aluminium nitride(110) surface [F-43m], 7.7 Å thick film by DFT-PBEsol -> electron affinity χ 3.2 eV [experiment: AlN (P63mc): electron affinity = 1.9 eV]
PdPtSbI [P3m1], (11-20) surface, 8.5 Å film by DFT-PBE -> average nearest-neighbor distance 2.699 angstrom, height difference between the highest and lowest nuclei in the film 6.930 angstrom, smallest interatomic separation 2.604 angstrom
GaAlO3 [Cm], point defect Pb(Al) (4-fold site), Pb doping level: 25% by DFT-PBEsol -> a-axis length 12.33 angstrom, unit cell dimension b 3.072 angstrom, lattice constant c 5.877 angstrom, average of the 4 shortest interatomic distances from the doping site 2.136 angstrom, volume change per atom 8.049 %
ordered Ga0.5Al0.5N [P3m1], point defect V(N)^{0} (next to 4 Ga), 32-atom cell, chemical potentials of the pure elements by MACE-MPA-0 (machine-learned potential) -> E_form 3.4 eV
α-cristobalite silicon(IV) oxide(001) surface [P4_12_12], 10.7 Å thick film by r²SCAN+D4 -> valence band maximum below the vacuum level 8.5 eV [experiment: SiO2 (amorphous): ionisation energy = 9.4 eV]
TiGeO4 [Cmmm] by MACE-MPA-0 (machine-learned potential) -> atomic volume 10 Å3/atom
hcp elemental ruthenium(11-20) surface [P6_3/mmc], 5.4 Å thick film by EAM (force field) -> surface energy γ 3.2 J m-2
AlBNP(010) surface [Cm], 6.1 Å thick film by DFT-PBE (remark: doubtful: it includes the strain energy of another functional's geometry) -> surface energy γ 0.6 J m-2